Computed values

- ordered Mg0.5Hg0.5S [R3m, no. 160], neutral S vacancy (V_S) (next to 1 Hg and 3 Mg), 28 atoms per supercell, pure elements as reference: DFT-PBE (remark: doubtful: it includes the strain energy of another functional's geometry) defect formation energy 2.01 eV
- NdS [Fm-3m], neutral S vacancy, 32-atom cell, S-rich: MACE-MPA-0 (machine-learned potential) defect formation energy 4.13 eV
- Al8P4Sb3As [R3m], neutral Sb vacancy, 32-atom cell, from the pure elements: DFT-PBEsol defect formation energy 2.75 eV
- SSe5Zn6 [P1, no. 1], neutral S-on-Zn antisite defect (S_Zn) (site 3 of 6), 24 atoms per supercell, pure elements as reference: DFT-PBEsol defect formation energy 3.35 eV
- IrO8Ru3 [C2/m, no. 12], neutral interstitial B atom (B_i), 24 atoms per supercell, pure elements as reference: SevenNet-0 (machine-learned potential) defect formation energy -1.95 eV
- Ga2InO6Sc [P-3m1, no. 164], neutral Sc-on-Ga antisite defect (Sc_Ga), 30 atoms per supercell, pure elements as reference: DFT-PBE (remark: doubtful: it includes the strain energy of another functional's geometry) defect formation energy -3.59 eV
- ferroelectric LiO3Ta [R3c, no. 161], neutral Ta-on-Li antisite defect (Ta_Li), 40 atoms per supercell, pure elements as reference: SevenNet-l3i5 (machine-learned potential) defect formation energy 3.86 eV
- GeN4Si2 [Pm, no. 6], neutral N vacancy (V_N) (site 8 of 8), 28 atoms per supercell, pure elements as reference: DFT-PBE defect formation energy 3.08 eV
- ordered Sn0.5Si0.125Ge0.375 [Pm, no. 6], neutral Sn vacancy (V_Sn) (site 1 of 4), 32 atoms per supercell, pure elements as reference: DFT-PBE (remark: doubtful: it includes the strain energy of another functional's geometry) defect formation energy 1.79 eV
- AlAsGa4P4 [Cm, no. 8], neutral As-on-P antisite defect (As_P) (site 1 of 4), 30 atoms per supercell, pure elements as reference: r2SCAN+D3(BJ) (remark: doubtful: it includes the strain energy of another functional's geometry) defect formation energy 0.19 eV
- PtCuAl4 [I422], neutral Cu-on-Al antisite, 24-atom cell, from the pure elements: SevenNet-0 (machine-learned potential) defect formation energy 0.37 eV
- GeO4Pb [Pmn21, no. 31], neutral Ge vacancy (V_Ge), 24 atoms per supercell, pure elements as reference: PET-OMat-S (machine-learned potential) defect formation energy 10.20 eV
- γ-N4Si3 [Fd-3m, no. 227], neutral Si vacancy (V_Si) (4-fold site), 28-atom supercell, N-rich conditions: DFT-PBE defect formation energy 6.92 eV
- AlGa3In2P6 [P3m1, no. 156], neutral Ga vacancy (V_Ga) (site 2 of 3), 36 atoms per supercell, pure elements as reference: DFT-PBEsol defect formation energy 4.43 eV
- hexagonal BaO3Ti [P63/mmc, no. 194], neutral Ti self-interstitial (Ti_i), 30 atoms per supercell, pure elements as reference: DFT-PBE defect formation energy 3.47 eV
- CSi5 [P-6m2, no. 187], neutral C vacancy (V_C), 36-atom supercell, Si-rich conditions: DFT-PBEsol defect formation energy 0.49 eV
- PdTe2 [P-3m1], neutral Te vacancy, 27-atom cell, Te-rich: MACE-MPA-0 (machine-learned potential) defect formation energy 1.11 eV
- Pb3S4SeSn2 [Cm, no. 8], neutral Sn-on-Pb antisite defect (Sn_Pb) (site 3 of 3), 30 atoms per supercell, pure elements as reference: DFT-PBE defect formation energy 0.28 eV
- MoW2S6, neutral S-on-Mo antisite in a sheet, 36-atom cell, from the pure elements: DFT-PBE defect formation energy 6.20 eV
- Ge2O8SiSn [Cmm2, no. 35], neutral O vacancy (V_O) (next to 2 Ge and 1 Si), 24 atoms per supercell, pure elements as reference: DFT-PBE defect formation energy 4.13 eV
- Cd4S5SeZn2 [P1, no. 1], neutral interstitial H atom (H_i), 24 atoms per supercell, pure elements as reference: PET-OMAD-S (machine-learned potential) defect formation energy 1.34 eV
- MgZn2O3 [P63mc], neutral Mg vacancy, 48-atom cell, from the pure elements: DFT-PBEsol defect formation energy 8.25 eV
- zincblende AlSb, neutral Sb vacancy (V_Sb), 32-atom supercell, Sb-rich conditions: PBE+D3(BJ) defect formation energy 3.82 eV
- NbSe2 [P63/mmc, no. 194], neutral Se vacancy (V_Se), 24-atom supercell, Nb-rich conditions: PET-MAD-S 1.6 (machine-learned potential) (remark: doubtful: it includes the strain energy of another functional's geometry) defect formation energy 1.16 eV